Calculated properties

According to PBE, ZrN (space group P63/mmc, hexagonal) (-0.5% biaxial strain in the (0001) plane) has a lowest optical phonon at the zone centre (negative if imaginary) of 172.0 cm⁻¹.
According to r2SCAN, hexagonal close-packed Ru (-3.6% biaxial strain in the (11-20) plane) has a lowest optical phonon at the zone centre (negative if imaginary) of 214.9 cm⁻¹.
According to r2SCAN+rVV10, In2NP (space group Pmc21, orthorhombic) has a lowest optical phonon at the zone centre (negative if imaginary) of 60.41 cm⁻¹.
According to SevenNet-0 (machine-learned potential), Sr2ZrTaO6 (space group P4/mmm, tetragonal) has a lowest optical phonon at the zone centre (negative if imaginary) of -27.40 cm⁻¹.
At the PBEsol level, AgNiSn2 (space group P-3m1, trigonal) shows a lowest optical phonon at the zone centre (negative if imaginary) of 111.1 cm⁻¹.
According to SevenNet-0+D3(BJ) (machine-learned potential), Si2CO6 (space group C222, orthorhombic) has a lowest optical phonon at the zone centre (negative if imaginary) of -145.6 cm⁻¹.
At the PET-MAD-S 1.6 (machine-learned potential) level, Hg4S3Te (space group P3m1, trigonal) shows a lowest optical phonon at the zone centre (negative if imaginary) of 19.31 cm⁻¹.
At the vdW-DF-cx level, 2H-WSe2 (+1.6% uniaxial strain along [1-100], other dimensions held) shows a lowest optical phonon at the zone centre (negative if imaginary) of 18.60 cm⁻¹.
At the vdW-DF-cx level, Zr2CN (space group P4/mmm, tetragonal) (+2.25% uniaxial strain along [100]) shows a lowest optical phonon at the zone centre (negative if imaginary) of 208.9 cm⁻¹.
According to Stillinger-Weber (force field), Hg4SSeTe2 (space group P3m1, trigonal) has a lowest optical phonon at the zone centre (negative if imaginary) of 15.32 cm⁻¹.
At the PET-OMat-S (machine-learned potential) level, HfWN2 (space group P-6m2, hexagonal) shows a lowest optical phonon at the zone centre (negative if imaginary) of 67.21 cm⁻¹.
At the MACE-MPA-0 (machine-learned potential) level, TiNbAl2 (space group Cmmm, orthorhombic) shows a lowest optical phonon at the zone centre (negative if imaginary) of 118.8 cm⁻¹.
At the PBE level, antifluorite K2Te (+1.8% shear strain between [001] and [110]) shows a lowest optical phonon at the zone centre (negative if imaginary) of 96.98 cm⁻¹, a mean electronic relative permittivity of 3.478 and a long-wavelength refractive index (mean over directions) of 1.865.
At the PBEsol level, anatase HfO2 shows a lowest optical phonon at the zone centre (negative if imaginary) of 116.5 cm⁻¹ and a mean electronic relative permittivity of 4.140. When HfO2 (phase not stated) is measured, the electronic permittivity is 4 (refractive index squared).
According to PBE, cubic ZnTe (-1% biaxial strain in the (110) plane) has a lowest optical phonon at the zone centre (negative if imaginary) of 170.0 cm⁻¹.
At the MACE-MPA-0+D3(BJ) (machine-learned potential) level, CuSe2NbO7 (space group Cmcm, orthorhombic) shows a lowest optical phonon at the zone centre (negative if imaginary) of -128.4 cm⁻¹.
At the MEAM (force field) level, rock-salt TiN (space group Fm-3m) (+1.5% uniaxial strain along [111], other dimensions held) shows a lowest optical phonon at the zone centre (negative if imaginary) of 459.2 cm⁻¹.
At the AM05 level, HgZnSe2 (space group R3m, rhombohedral) shows a lowest optical phonon at the zone centre (negative if imaginary) of 19.99 cm⁻¹.
At the PBEsol level, Ti3AlN (space group Pm-3m, cubic) shows a lowest optical phonon at the zone centre (negative if imaginary) of 120.4 cm⁻¹.
At the LDA level, Ta2N (space group P-3m1) shows a lowest optical phonon at the zone centre (negative if imaginary) of 107.6 cm⁻¹.
At the PBE level, a sheet of Ge2NBr shows a lowest optical phonon at the zone centre (negative if imaginary) of 44.71 cm⁻¹.
At the SevenNet-l3i5 (machine-learned potential) level, Ru2IrAg (space group C2/m, monoclinic) shows a lowest optical phonon at the zone centre (negative if imaginary) of 64.87 cm⁻¹.
According to r2SCAN+D4, wurtzite GaP has a lowest optical phonon at the zone centre (negative if imaginary) of 47.20 cm⁻¹.
According to PBEsol, Sn2SSe (space group P3m1, trigonal) has a lowest optical phonon at the zone centre (negative if imaginary) of 45.90 cm⁻¹.